Calculated properties

When CdHgZnSe$_3$ [P3m1] is calculated with r²SCAN, the calculated band gap is 0.44 eV. When RhCu [Cmmm] (at p = 3 GPa) is calculated with r²SCAN, the maximum distance from Cu to its first-shell neighbors is 2.680 Å and the volume change is -1.400 %.